According to r2SCAN meta-GGA, Ag1 Na1 Sc2 Se1 Te3 (P4/mmm) (remark: doubtful: the cell and its end members may not have kept one structure) has an enthalpy of mixing ΔH_mix from the P4/mmm end members NaAgSc2Te4 and NaAgSc2Se4 of 19.05 meV atom⁻¹.